DFT results

Crystal & Space group & Method & Hole effective mass (harmonic mean over directions) [m₀] & G$_{Hill}$ [GPa] & Young's modulus (Voigt–Reuss–Hill average) [GPa] & C$_{11}$ [GPa] & C$_{12}$ [GPa] \\
\hline
BaNa$_{4}$S$_{2}$Cl$_{2}$ & P4/mmm & PBEsol & 1.281 & 7.41 & 20.03 & 37.84 & 15.18 \\